DFT results

Within rev-vdW-DF2, Ge₂Ga₂Te₅ in P3̄m1 is found to have an atomic volume of 27.2 Å³ per atom. MgCdGa₄O₈ in F4̄3m (+1% (001) biaxial strain) was studied in SevenNet-0+D3(BJ) (machine-learned potential), where its atomic volume equals 11.2 Å³ per atom. Within PET-OMAD-S (machine-learned potential), YScAl₂N₄ in R3̄m is found to have a heat of formation of -1.51 eV per atom. In experiments on InSb (F-43m), the band gap is 0.18 eV (zincblende, 298 K). InSb was studied in HSE06 hybrid DFT, where its calculated Eg^dir equals 0.285 eV.